First-principles data

At the DFT-PBE level, the (11-20) surface of AlH3 (space group R-3c) (11.0 Å film) (remark: doubtful: it includes the strain energy of another functional's geometry) shows a surface energy γ of 0.57 J/m2.

According to DFT-PBE, the (110) BaFe2S3 surface (space group Cmcm, orthorhombic) (slab thickness = 20.3 Å) (remark: doubtful) has a surface energy γ of 0.33 J/m2.

According to vdW-DF-C09, the (010) HfTiSi4 surface (space group Amm2, orthorhombic) (slab thickness = 7.2 Å) (remark: doubtful: it includes the strain energy of another functional's geometry) has a surface energy γ of 2.37 J/m2.

According to EAM (force field), the (110) surface of CoPd2Ni (space group Pmmm) (4.3 Å film) has a surface energy γ of 1.62 J/m2.

At the DFT (LDA) level, the (110) full-Heusler LiIrGa2 surface (slab thickness = 8.5 Å) (remark: doubtful: it includes the strain energy of another functional's geometry) shows a surface energy γ of 1.30 J/m2.

According to PET-OMat-S+D3(BJ) (machine-learned potential), the (11-20) hexagonal CdTe surface (slab thickness = 11.6 Å) has a surface energy γ of 0.33 J/m2.

At the r2SCAN+rVV10 level, the (010) Hf2VCN2 surface (space group Imm2, orthorhombic) (slab thickness = 6.6 Å) (remark: doubtful: it includes the strain energy of another functional's geometry) shows a surface energy γ of 1.70 J/m2.

According to DFT (r2SCAN), the (0001) omega-phase Ti surface (slab thickness = 12.1 Å) has a surface energy γ of 2.03 J/m2. As measured, Ti (P63/mmc) has a mean surface energy of 1.7 J/m².

At the PW91 level, the (11-20) Ga4AlSb5 surface (space group R3m, rhombohedral) (slab thickness = 8.7 Å) (remark: doubtful: it includes the strain energy of another functional's geometry) shows a surface energy γ of 0.46 J/m2.

At the DFT-PBEsol level, the (100) Al5P2As3 surface (space group I-4m2, tetragonal) (slab thickness = 7.9 Å) shows a surface energy γ of 0.86 J/m2.

At the PET-MAD-S 1.6 (machine-learned potential) level, the (11-20) GaAl2Sb3 surface (space group P3m1, trigonal) (slab thickness = 4.3 Å) shows a surface energy γ of 0.53 J/m2.

According to DFT-PBEsol, the (001) orthorhombic Ca3NAs surface (slab thickness = 10.0 Å) has a surface energy γ of 0.86 J/m2.

According to PET-OMat-S (machine-learned potential), the (11-20) Na3I2Br surface (space group P-6m2, hexagonal) (slab thickness = 6.5 Å) has a surface energy γ of 0.17 J/m2.

According to PET-OMat-S (machine-learned potential), the (11-20) LiAlS2 surface (space group P3m1, trigonal) (slab thickness = 5.6 Å) has a surface energy γ of 0.31 J/m2.

According to CHGNet 0.3.0 (machine-learned potential), the (100) NiPt surface (space group C2/m, monoclinic) (slab thickness = 13.1 Å) has a surface energy γ of 1.24 J/m2.

At the DFT-PBEsol level, the (11-20) EuGe2-type CaSi2 surface (slab thickness = 3.9 Å) shows a surface energy γ of 0.94 J/m2.

According to rSCAN, the (100) HfTiSi2 surface (space group Pmn2_1, orthorhombic) (slab thickness = 3.7 Å) (remark: doubtful: it includes the strain energy of another functional's geometry) has a surface energy γ of 2.02 J/m2.

At the DFT (r2SCAN) level, the (110) surface of CsCl-type RuSi (space group Pm-3m) (6.1 Å film) shows a surface energy γ of 1.78 J/m2.

According to DFT-PBE, the (100) FeB-type TiSi surface (space group Pnma, orthorhombic) (slab thickness = 6.5 Å) has a surface energy γ of 2.29 J/m2.

At the PW91 level, the (110) surface of KF (space group Fm-3m) (9.4 Å film) (remark: doubtful: it includes the strain energy of another functional's geometry) shows a surface energy γ of 0.40 J/m2.

According to DFT (r2SCAN), the (001) Ti2CN surface (space group Pmmn, orthorhombic) (slab thickness = 6.0 Å) (remark: doubtful: it includes the strain energy of another functional's geometry) has a surface energy γ of 4.02 J/m2.

At the DFT-PBEsol level, the (110) VNiP surface (space group F-43m, cubic) (slab thickness = 9.5 Å) shows a surface energy γ of 1.62 J/m2.

According to DFT-PBE, the (010) surface of Pb3Sn2S5 (space group C2/m) (6.3 Å film) has a surface energy γ of 0.48 J/m2.

According to DFT-PBE, the (110) surface of InGaSe2 (space group P4/mmm) (11.5 Å film) has a surface energy γ of 0.16 J/m2.